DFT results

crystal & space group & case & method & remark & result \\
\hline
CaMgLaAg & P4mm, No. 99 & - & BEEF-vdW & - & formation energy -0.20 eV per atom \\
SrSn$_2$S$_3$ & P$\bar{3}$m1, No. 164 & - & GGA-PBEsol & - & bulk modulus 59 GPa \\
Ca$_4$SnAs & P4/mmm, No. 123 & - & GGA-PBEsol & - & formation energy -0.79 eV per atom \\
WSSe & R3m, No. 160 & - & r2SCAN+D3(BJ) & - & lattice constant a 3.235 Å; lattice constant c 19.02 Å; density 8.523 g/cm³; mean distance to the nearest neighbour 2.449 Å; shortest distance from W to its first shell of neighbours 2.411 Å; longest distance from W to its first shell of neighbours 2.525 Å \\
potassium metagallate & I$\bar{4}$2d, No. 122 & - & r²SCAN & - & formation energy -2.06 eV per atom \\
NbV$_2$C$_2$ & R$\bar{3}$m, No. 166 & - & PET-MAD-S 1.6 (machine-learned potential) & without LO-TO splitting & highest zone-center phonon frequency 618 cm⁻¹ \\
HfTiSn$_2$ & P4/mmm, No. 123 & lattice parameters set to HfTiAl$_2$ values & DFT-LDA & - & density of states within about 0.2 eV of the Fermi level 0.503 states/eV per atom; mean Fermi velocity 5.364 10⁵ m/s \\
Pd2InGaSn2 & P-4m2 & - & AM05 & - & density of states within about 0.4 eV of the Fermi level 0.369 states/eV per atom; energy of mixing from PdInSn and PdGaSn in the F-43m structure 7.405 meV/atom \\